Compound	Symmetry	Case	Functional	Average volume per atom [Å³ per atom]
PrYAl4	#216	+2% biaxial strain parallel to (001)	MACE-MPA-0 (machine-learned potential)	22